* B2PN (Amm2): DFT-HSE06 (remark: doubtful: it includes the strain energy of another functional's geometry) energy of mixing from BN and BP in the Fmm2 structure 431.9 meV/atom